Calculated properties

| Compound | System | Theory | Result |
|---|---|---|---|
| gaseous RuI4 | name: ruthenium tetraiodide | ωB97X-D3(BJ) | Ru-I distance (center to ligand) 2.456 Å; smallest I-Ru-I angle 109 degrees; largest I-Ru-I angle 110 degrees |
| gaseous RuI(CO)⁺ | triplet, cation of: carbonyliodoruthenium | ωB97X-D3(BJ) | Ru-I distance 2.440 Å; Ru-C distance 1.857 Å; C-Ru-I angle 91 degrees |
| gas-phase protolysis Ru(C2H5)Cp(CO)2 + HI → RuCpI(CO)2 + C2H6 | - | ωB97X-D3(BJ) | Ru-I distance (new bond in the first product) 2.65 Å; Ru-I Mayer bond order (new bond in the first product) 0.92; Hirshfeld charge on the Ru in the first product 0.29 e; H-C distance (new bond in the second product) 1.10 Å; H-C Mayer bond order (new bond in the second product) 0.98 |
| gaseous RuI(CO)4⁺ | singlet, cation of: tetracarbonyliodoruthenium | ωB97X-D3(BJ) | Ru-I distance 2.554 Å; shortest Ru-C distance (center to ligand) 1.870 Å; longest Ru-C distance (center to ligand) 2.001 Å; smallest C-Ru-C angle 90 degrees; largest C-Ru-C angle 171 degrees; smallest C-Ru-I angle 85 degrees |
| gaseous RuI⁻ | quintet, anion of: ruthenium monoiodide | ωB97X-D3(BJ) | Ru-I distance 2.678 Å |
| gaseous RuI(CO)3⁻ | singlet, anion of: tricarbonyliodoruthenium | ωB97X-D3(BJ) | Ru-I distance 2.682 Å; shortest Ru-C distance (center to ligand) 1.828 Å; longest Ru-C distance (center to ligand) 1.899 Å; smallest C-Ru-C angle 90 degrees; largest C-Ru-C angle 144 degrees; smallest C-Ru-I angle 93 degrees |
| gaseous RuI(CO)3 | name: tricarbonyliodoruthenium | ωB97X-D3(BJ) | Ru-I distance 2.639 Å; shortest Ru-C distance (center to ligand) 1.889 Å; longest Ru-C distance (center to ligand) 1.968 Å; smallest C-Ru-C angle 93 degrees; largest C-Ru-C angle 174 degrees; smallest C-Ru-I angle 87 degrees |
| gaseous RuI2(CO)⁻ | doublet, anion of: carbonyldiiodoruthenium | ωB97X-D3(BJ) | Ru-I distance (center to ligand) 2.591 Å; Ru-C distance 1.757 Å; C-Ru-I angle 98 degrees; I-Ru-I angle 164 degrees |